Simulation summary

## LuScN2 [No. 166]
DFT (r2SCAN) results
bulk modulus K: 198 GPa

## ScGaO2 [R3m]
HSE06+D3 results
magnetization M: 0.0 μ_B/atom

## Al2(CN2)3 [C2/m]
DFT (r2SCAN) results
magnetization M: 0.0 μ_B/atom

## Si: the Si(001) surface with 1 C, 1 O and 1 H added, structure 0883b3
PBEsol results
E − E_initial: 0.11 eV

## BaCe2Rh6 [R-3m], (0001) surface, another cut
DFT-PBE results
specific surface energy: 0.6 J/m2

## NaCl-type ThS
PBEsol, harmonic results
PBEsol frequency of the lowest zone-center optical mode (imaginary given as negative): 293 1/cm
PBEsol maximum zone-center phonon frequency without the nonanalytic term: 293 1/cm
lowest cell-doubling zone-boundary phonon frequency from PBEsol (imaginary frequencies given as negative): 71 1/cm
largest imaginary phonon frequency from PBEsol (shown as negative, 0 if none): 0 1/cm
ω_max (PBEsol phonons): 318 1/cm
centroid of the PBEsol phonon density of states: 194 1/cm

## Mg3Au [No. 194], (20-21) facet
DFT (r2SCAN) results
specific surface energy: 1.0 J/m2

## PbBiReO7 [No. 148]
r2SCAN+rVV10 results
D_calc: 7.21 g cm⁻³
cohesive energy of the solid: 4.78 eV atom⁻¹